According to transition-state theory on rev-vdW-DF2 on r²SCAN+rVV10 geometries, one Ar atom in fluorosilicate glass (SiOF) with 7 atomic percent fluorine (model composition Si36F8O68) (remark: not checked against measurements; the glass is a bond-switching model; may hold only below about 10^5 Pa; uncertain by an order of magnitude or more; a real film may be far more permeable) has a log10 permeability in mol/(m s Pa) at 25 °C (dilute-gas limit, median of 5 cells) of -26.8.